In₅Mn₂Hf₄ (P2/m, #10) by r²SCAN => magnetic transition temperature from mean-field theory (MFT) 1090 K, ΘCW 1090 K, spin wave (SW) bandwidth WSW 502 meV
Ru₅V₄Mg (P4/mmm, #123) by r²SCAN => magnetic transition temperature from mean-field theory (MFT) 178 K, ΘCW 177 K